Q: What does HSE06 give for YbRh3B2 (No. 191)?
A: The density of states within about 0.2 eV of the Fermi level is 0.139 states/eV per atom.

Q: What does rMS-RPBEl give for Cr2FeGaN (No. 123)?
A: The density of states within about 0.2 eV of the Fermi level is 0.620 states/eV per atom, the spin polarisation near the Fermi level is -31.06 % and the largest spin moment on one atom is 1.911 μB.

Q: What does WC give for CuAl6 (No. 139) ((001) biaxial strain, ε = -1.5%)?
A: The density of states within about 0.2 eV of the Fermi level is 0.360 states/eV per atom.

Q: What does WC give for TaPt6Sn (No. 123)?
A: The density of states within about 0.2 eV of the Fermi level is 0.543 states/eV per atom.

Task: estimate the HSEsol result for MnCo2In3 (No. 123).
Answer: density of states within about 0.2 eV of the Fermi level 0.375 states/eV per atom, spin polarisation near the Fermi level -42.95 % and largest spin moment on one atom 4.337 μB

Task: estimate the HSE06 result for Ni3AgCu2Al2 (R3m) (on the lattice of Ni3AgCu2Sn2).
Answer: density of states within about 0.2 eV of the Fermi level 0.414 states/eV per atom

Q: What does PBEsol+SOC give for A15 Nb3Au ((111) biaxial strain, ε = +3%)?
A: The density of states within about 0.2 eV of the Fermi level is 1.393 states/eV per atom.

Q: What does HSE06 give for Na2Ag2GeSn (No. 187)?
A: The density of states within about 0.2 eV of the Fermi level is 0.279 states/eV per atom.

Task: estimate the optB88-vdW+SOC result for Mg3Co4Ga (No. 123) (fixed Mg3Rh4Ga cell).
Answer: density of states within about 0.2 eV of the Fermi level 1.320 states/eV per atom, largest spin moment on one atom 0.782 μB and largest orbital moment on one atom, in size 0.091 μB

Task: estimate the LDA result for Sc2ZrIn (No. 123).
Answer: density of states within about 0.2 eV of the Fermi level 0.961 states/eV per atom and mean Fermi velocity 2.835 10⁵ m/s

Task: estimate the PBEsol result for Sc4RhCu2In (No. 166).
Answer: density of states within about 0.2 eV of the Fermi level 0.660 states/eV per atom

Q: What does r²SCAN-L give for Al4Pb (No. 164)?
A: The density of states within about 0.2 eV of the Fermi level is 0.468 states/eV per atom.

Q: What does PBEsol give for V2GaC (No. 194) (+1% [1-100] uniaxial strain, lateral dimensions fixed)?
A: The density of states within about 0.2 eV of the Fermi level is 0.563 states/eV per atom, the energy relative to the unstrained cell is 1.245 meV/atom and the uniaxial stress, positive in tension is 3.502 GPa.

Task: estimate the rSCAN result for LaZrPd6 (No. 123).
Answer: density of states within about 0.2 eV of the Fermi level 0.177 states/eV per atom

Task: estimate the LDA result for Ge4SiC (No. 156).
Answer: density of states within about 0.2 eV of the Fermi level 0.134 states/eV per atom

Task: estimate the PBEsol result for SrZn2Ga2 (No. 129).
Answer: density of states within about 0.2 eV of the Fermi level 0.334 states/eV per atom

Q: What does r2SCAN give for CaPdSn2 (Cmcm)?
A: The density of states within about 0.2 eV of the Fermi level is 0.325 states/eV per atom.

Q: What does TASK give for SnGeSe3 (No. 162)?
A: The density of states within about 0.2 eV of the Fermi level is 0.381 states/eV per atom.

Task: estimate the MS1 result for Ru9Al (No. 187) ((11-20) biaxial strain, ε = -1.5%).
Answer: density of states within about 0.2 eV of the Fermi level 0.720 states/eV per atom

Task: estimate the HSE12s result for Ca2LiZn3Al4 (P-4m2) (remark: doubtful).
Answer: density of states within about 0.2 eV of the Fermi level 0.334 states/eV per atom

Q: What does PBEsol give for Hf3CoBi (No. 11)?
A: The density of states within about 0.2 eV of the Fermi level is 0.780 states/eV per atom.

Task: estimate the LDA result for Au3CuInBi (No. 156).
Answer: density of states within about 0.2 eV of the Fermi level 0.377 states/eV per atom

Q: What does HSE06 give for SrMoPO2 (P4/mmm) (at 4 GPa)?
A: The density of states within about 0.2 eV of the Fermi level is 0.193 states/eV per atom.

Q: What does r2SCAN give for Hf3CoNi2Si3 (No. 156) (+1.5% strain applied along the [0001] axis)?
A: The density of states within about 0.2 eV of the Fermi level is 0.566 states/eV per atom, the energy relative to the unstrained cell is 1.734 meV/atom and the uniaxial stress, positive in tension is 2.219 GPa.

Q: What does PBEsol give for CuAuSn (No. 166) (fixed CuInSn cell)?
A: The density of states within about 0.2 eV of the Fermi level is 0.390 states/eV per atom.

Task: estimate the LDA result for K2BiRuO6 (No. 225) (fixed K2NbRuO6 cell).
Answer: density of states within about 0.2 eV of the Fermi level 0.403 states/eV per atom, spin polarisation near the Fermi level 31.77 % and largest spin moment on one atom 1.508 μB

Q: What does r2SCAN give for Nb5CuAl4 (No. 123) (+1.6% (110) biaxial strain, out-of-plane dimension fixed)?
A: The density of states within about 0.2 eV of the Fermi level is 0.573 states/eV per atom, the energy relative to the unstrained cell is 7.771 meV/atom and the mean in-plane stress, positive in tension is 4.755 GPa.

Task: estimate the r²SCAN+rVV10 result for Na2Sc2As2O (No. 139).
Answer: density of states within about 0.2 eV of the Fermi level 0.067 states/eV per atom

Q: What does PBEsol give for TaCo2Al5 (No. 139)?
A: The density of states within about 0.2 eV of the Fermi level is 0.210 states/eV per atom, the shear modulus (Hill average) is 109.2 GPa, the Young's modulus (Hill average) is 265.9 GPa, the elastic constant C11 is 296.6 GPa, the elastic constant C12 is 85.07 GPa and the elastic constant C13 is 98.29 GPa.

Q: What does r2SCAN give for AuCu5Sn2 (Pmm2)?
A: The density of states within about 0.2 eV of the Fermi level is 0.251 states/eV per atom.

Q: What does r2SCAN give for Sr2In6Pb (P-3m1)?
A: The density of states within about 0.2 eV of the Fermi level is 0.438 states/eV per atom.

Q: What does PBEsol give for Co2Pt2Ni (Imm2) (-2.25% biaxial strain in the (001) plane)?
A: The density of states within about 0.2 eV of the Fermi level is 1.127 states/eV per atom, the spin polarisation near the Fermi level is -52.23 %, the largest spin moment on one atom is 1.769 μB, the energy relative to the unstrained cell is 14.44 meV/atom and the mean in-plane stress, positive in tension is -8.241 GPa.